We ran vdW-DF-cx on a free-standing 2D crystal of InTe (R3m) (thickness of 3 layers) (remark: doubtful) and found that its ionization potential is 4.87 eV.

When the (110) surface plane of Heusler AlCu2Zr (Fm-3m) (8.7 Å slab) is calculated with GGA-PBE (remark: doubtful: it includes the strain energy of another functional's geometry), the surface energy is 1.67 J/m².